We ran r²SCAN on an O atom (bonded to 1 In, 1 Ga and 1 Zn; 3.98 Å from the defect) at interstitial H (charge +1; as a hydroxyl; nearest metals Zn at 2.5 Å, In at 2.6 Å, Zn at 2.6 Å, Ga at 2.7 Å and Zn at 2.9 Å) in InGaZnO4 in a low-density amorphous state at 5.53 g/cm³ (remark: not checked against measurements; a learned potential made the glass; the structure isn't a minimum in HSE06; includes a lasting rearrangement of the glass; without the cell's charged background, about 0.2 eV higher per unit of positive charge; with the core hole its sign may differ) and found that its initial-state ΔBE(O 1s) vs. the O mean in the defect-free film is -0.38 eV and its initial-state O 1s core-level binding energy shift relative to the same atom in the defect-free structure is 0.06 eV.